When Bi2Ir (C2/m) is calculated with r²SCAN, the Debye characteristic temperature from elastic data is 125.0 K. When Mo2ZrHfSi2 (Pmn2_1) is calculated with r²SCAN, the Debye characteristic temperature from elastic data is 462.3 K. When Ga5P2As2Sb (C2) is calculated with MACE-MPA-0 (machine-learned potential), the Debye characteristic temperature from elastic data is 321.1 K. When Pt5Zn3 (Pbam) is calculated with r²SCAN, the Debye characteristic temperature from elastic data is 279.7 K.